First-principles data

Y3HfZn4 in P4/mmm by DFT (r2SCAN) => DOS within ~0.2 eV of EF 0.790 states/eV per atom
BeZn3S4 in R3m, +2.4% uniaxial strain along [1-100] by DFT (r2SCAN) (remark: without LO-TO splitting) => highest-frequency Γ mode without LO–TO splitting 594 cm-1
CuIn in P63/mmc, +1.5% uniaxial strain along [1-100] by MACE-MPA-0 (machine-learned potential) => strain energy Es 0.237 meV atom⁻¹, axial stress under uniaxial loading (tensile positive) 0.245 GPa
TiWSSe3 in P3m1 by GFN1-xTB (tight binding) (remark: doubtful: it relaxed to a cell whose proportions differ from the given one's by over 8%) => second-order elastic constant C33 89.11 GPa, second-order elastic constant C44 18.67 GPa, ν (Hill average) 0.261
Cd2Hg4SeS5 in Cm by MACE-MPA-0+D3(BJ) (machine-learned potential) => formation energy -0.35 eV/atom
trigonal Sn2SiS3Se3 in No. 156 by DFT (LDA) => formation energy -0.39 eV/atom
hexagonal Re2MoS4Se2 in No. 187 by rVV10 => crystal density 6.842 g/cm^3, mean nearest-neighbour (NN) spacing 2.469 Å, unit-cell edge length a 3.336 Å, lattice parameter c 19.01 Å, mean distance between the rhenium site and the 6 closest atoms 2.422 Å
hexagonal TiS (titanium sulfide) in No. 187, [1-100]–[0001] shear strain: +2.25% by DFT (LDA) => softest optical mode frequency at q = 0 (negative if unstable) 344.5 cm-1
GaAlB2P4 in Pm by PET-OMat-S (machine-learned potential) => Debye temperature from elastic constants 619.9 K
tetragonal intermetallic TaNb4 in No. 87 by PET-MAD-S 1.6 (machine-learned potential) => average volume per atom 18.2 A^3/atom
orthorhombic In3NP2 in No. 21 by DFT (r2SCAN) (remark: without LO-TO splitting) => highest-frequency Γ mode without LO–TO splitting 473 cm-1
orthorhombic intermetallic Mg3Y6Al2In in No. 71, [010]–[001] shear strain: +1.5% by DFT (PBEsol) => softest optical mode frequency at q = 0 (negative if unstable) 50.33 cm-1
cubic Au3NbSe4 (gold niobium selenide) in No. 215 by hybrid DFT (HSE06) => conduction-band effective mass 0.26 m_0
Mg2Ge3S3Se2 in R-3m by DFT (r2SCAN) (remark: without LO-TO splitting) => highest-frequency Γ mode without LO–TO splitting 326 cm-1
HfTiMnRh in P4mm by DFT (LDA) => average volume per atom 14.3 A^3/atom
CuAg4In3 in P-6m2, on the lattice of AuAg4In3 by r²SCAN+SOC => computed electronic band gap 0.00 eV